DFT results

crystal  case  functional  remark  reaction threshold energy from thermochemistry at 0 K [eV]
the gas-phase dissociative electron attachment e⁻ + BMe(NEt2) → B(NEt2) + CH3⁻  -  B2GP-PLYP-D3(BJ)//ωB97X-D3(BJ)  not checked against measurements  2.97
gas-phase dissociative ionization e⁻ + SnHMe3 → SnHMe2⁺ + CH3 + 2 e⁻  -  PBE0-D3(BJ)//ωB97X-D3(BJ)  not checked against measurements  9.54
dissociative electron attachment to gas-phase (COF)2 giving OCFCO⁻ (a weakly bound complex of fragments) + F  parent molecule: oxalyl fluoride  B2GP-PLYP-D3(BJ)//ωB97X-D3(BJ)  not checked against measurements  2.50
gas-phase dissociative electron attachment e⁻ + HtBu-amd → (CH3)2CNHC(CH3)NC(CH3)3 + CH3⁻  parent molecule: N,N'-di-tert-butylacetamidine  r2SCAN-D4//ωB97X-D3(BJ)  not checked against measurements  3.21
gas-phase dissociative electron attachment e⁻ + Ti(allyl)Cl3 → Ti(allyl)Cl2⁻ + Cl  -  r2SCAN-D4//ωB97X-D3(BJ)  not checked against measurements; a ground state's spin is unsure  2.38
dissociative electron ionisation of an isolated ZrF3Cl molecule into ZrF3⁺, atomic chlorine and 2 outgoing electrons  -  B2GP-PLYP-D3(BJ)//ωB97X-D3(BJ)  not checked against measurements  13.03
gas-phase dissociative electron attachment e⁻ + P2 → P⁻ + P  parent molecule: diphosphorus  r2SCAN-D4//ωB97X-D3(BJ)  not checked against measurements  4.06
the gas-phase dissociative ionization e⁻ + SnClI3 → SnI3 + Cl⁺ + 2 e⁻  -  B2GP-PLYP-D3(BJ)//ωB97X-D3(BJ)  not checked against measurements  16.21
gas-phase dissociative electron attachment e⁻ + MoCp2(OMe) → MoCp2⁻ + OCH3  -  r2SCAN-D4//ωB97X-D3(BJ)  not checked against measurements  2.16
dissociative ionization of gaseous ZrCl(OH)3 by electron impact to give ZrCl(OH)2 + OH⁺ + 2 e⁻  -  B2GP-PLYP-D3(BJ)//ωB97X-D3(BJ)  not checked against measurements  18.34
the gas-phase ion-pair formation e⁻ + PH2(OEt) → PH2⁻ + OEt⁺ (rearranged) + e⁻  -  CCSD(T)//ωB97X-D3(BJ)  not checked against measurements  8.49
dissociative ionization of gaseous ZrCl3(NC4H8) by electron impact to give ZrCl3, rearranged NC4H8⁺ and 2 outgoing electrons  ligand: pyrrolidino  ωB97M-V//ωB97X-D3(BJ)  not checked against measurements  8.98
Br atom elimination from CFBr3 upon gas-phase electron capture to leave the CFBr2⁻ anion  -  B2GP-PLYP-D3(BJ)//ωB97X-D3(BJ)  not checked against measurements  0.19
Ge(SiH3)2⁻ formation from gaseous Ge(SiH3)3 by electron-induced dipolar dissociation with loss of SiH3⁺  -  PBE0-D3(BJ)//ωB97X-D3(BJ)  not checked against measurements  8.59
I atom elimination from CF2I2 upon gas-phase electron capture to leave the CF2I⁻ anion  -  PBE0-D3(BJ)//ωB97X-D3(BJ)  not checked against measurements  -0.31
electron-impact ion-pair formation from gas-phase CFCl giving CF⁺ and Cl⁻  -  PBE0-D3(BJ)//ωB97X-D3(BJ)  not checked against measurements  9.33
the gas-phase dissociative electron attachment e⁻ + SiMe(NH2)3 → SiMe(NH2)2 + NH2⁻  -  r2SCAN-D4//ωB97X-D3(BJ)  not checked against measurements  3.93
the gas-phase ion-pair formation e⁻ + MoCl2(PMe3)2 → MoCl2(PMe3)⁻ + PMe3⁺ + e⁻  -  r2SCAN-D4//ωB97X-D3(BJ)  not checked against measurements; a ground state's spin is unsure  8.07
dissociative ionization of gaseous SiCl3(NCO) to SiCl3⁺ + NCO + 2e⁻ by electron impact  -  r2SCAN-D4//ωB97X-D3(BJ)  not checked against measurements  12.81
electron-induced loss of a singly charged fluorine cation from gas-phase MoF3Cl3 leaving neutral MoF2Cl3 and 2 free electrons  -  r2SCAN-D4//ωB97X-D3(BJ)  not checked against measurements  20.99
gas-phase dissociative electron attachment e⁻ + GaCp → Ga + Cp⁻  -  PBE0-D3(BJ)//ωB97X-D3(BJ)  not checked against measurements  1.87
the gas-phase dissociative electron attachment e⁻ + InMe2(NHtBu) → InMe2⁻ + NHtBu  -  B2GP-PLYP-D3(BJ)//ωB97X-D3(BJ)  not checked against measurements  1.81
electron-induced loss of a singly charged chlorine cation from gas-phase Zn(SiCl3)Cl leaving neutral Zn(SiCl3) and 2 free electrons  -  PBE0-D3(BJ)//ωB97X-D3(BJ)  not checked against measurements  17.36
gas-phase dissociative electron attachment e⁻ + TMDSO → (CH3)2SiHOSi(CH3)2 + H⁻  parent molecule: 1,1,3,3-tetramethyldisiloxane  r2SCAN-D4//ωB97X-D3(BJ)  not checked against measurements  3.14
production of NH2⁻ plus SnH2 by dissociative attachment of a free electron to vapor-phase SnH2(NH2)  -  ωB97M-V//ωB97X-D3(BJ)  not checked against measurements  1.41
gas-phase dissociative electron attachment e⁻ + InMe2 → InMe⁻ + CH3  -  r2SCAN-D4//ωB97X-D3(BJ)  not checked against measurements  0.77
electron-impact ion-pair formation from gas-phase ZnCl(NSi2H6) giving Zn(NSi2H6)⁺ and Cl⁻  -  PBE0-D3(BJ)//ωB97X-D3(BJ)  not checked against measurements  9.12
the gas-phase dissociative ionization e⁻ + Mo(CO)5(N2) → Mo(CO)5 + N2⁺ + 2 e⁻  -  B2GP-PLYP-D3(BJ)//ωB97X-D3(BJ)  not checked against measurements  16.50
electron-attachment-induced cleavage of vapor-phase VCl3(SH) into neutral VCl2(SH) and the atomic chlorine anion  -  r2SCAN-D4//ωB97X-D3(BJ)  not checked against measurements  0.01
electron-induced loss of a singly charged iodine cation from gas-phase PtI3 leaving neutral PtI2 and 2 free electrons  -  PBE0-D3(BJ)//ωB97X-D3(BJ)  not checked against measurements; includes a large, rough spin-orbit shift  11.78
the gas-phase ion-pair formation e⁻ + SnMe3(SiH3) → SnMe2(SiH3)⁺ + CH3⁻ + e⁻  -  ωB97M-V//ωB97X-D3(BJ)  not checked against measurements  9.26
production of NH2⁻ plus AsH2 by dissociative attachment of a free electron to vapor-phase AsH2(NH2)  -  r2SCAN-D4//ωB97X-D3(BJ)  not checked against measurements  1.97